First-principles data

Crystal, Symmetry, Method, Remark, Average electron effective mass [m₀]
cesium sodium cadmium sulfide CsNaCdS2, "I-4m2, tetragonal", BLYP, -, 0.26
As1 P2 Rb1 Zn4, "P4/mmm, tetragonal", DFT (PBEsol), doubtful: the gap is so narrow that the bands may be inverted, 0.20
strontium lanthanum titanium oxide SrLa2TiO6, "R-3, rhombohedral", DFT (PBEsol), doubtful, 1.85
Cl4 K1 Rb1 Ru1 S2, "I-4m2, tetragonal", DFT (PBEsol), -, 0.81
strontium zirconium lead oxide Sr2ZrPbO6, "Pm, monoclinic", hybrid DFT (HSE06), -, 0.63
barium aluminum bismuth oxide Ba2AlBiO6, "Fm-3m, cubic", DFT (r2SCAN), doubtful: the gap is so narrow that the bands may be inverted, 0.13
cesium sodium selenide CsNaSe, "P42/mmc, tetragonal", DFT (PBEsol), -, 0.29
In1 Li2 S3 Se1 Y1, "Pm, monoclinic", DFT (PBEsol), -, 0.41
lithium thallium ruthenium hydride LiTlRuH6, "P312, trigonal", DFT (r2SCAN), -, 0.65
calcium scandium tantalum oxide Ca2ScTaO6, "P4/mmm, tetragonal", DFT (r2SCAN), -, 0.62
cesium rubidium telluride CsRb3Te2, "P-4m2, tetragonal", DFT (LDA), -, 0.29
magnesium zinc sulfide Mg4ZnS5, "R3m, rhombohedral", AM05, -, 0.24
Cd2 O6 Sb1 Y1, "R3, rhombohedral", DFT (r2SCAN), -, 0.30
strontium tin sulfide Sr4SnS5, "R-3m, rhombohedral", OFR2, -, 0.42
Bi1 O6 Sb1 Sr2, "R-3, rhombohedral", BEEF-vdW, -, 0.48
sodium strontium phosphide NaSrP, "R-3m, rhombohedral", DFT (PBEsol), -, 0.19
BaCuBiSe3, P21/m, DFT (PBEsol), -, 0.26
Ca4 Cl5 F3, "Pm, monoclinic", DFT (PBEsol), -, 0.98
LaHS2, P21/m, DFT (LDA), -, 2.20
Cd1 Mg1 S3 Se1 Zn2, "Cm, monoclinic", LMBJ, -, 0.27
SrCaTi2N4, P4mm, DFT (LDA), doubtful, 0.19
lithium barium cadmium antimonide Li2BaCdSb2, "C2/m, monoclinic", DFT (r2SCAN), doubtful: the gap is so narrow that the bands may be inverted, 0.35
Al2 As1 Sb1, "P-4m2, tetragonal", hybrid DFT (HSE06), -, 0.18
Al1 Hg1 I1 S1, "P3m1, trigonal", BEEF-vdW, -, 0.31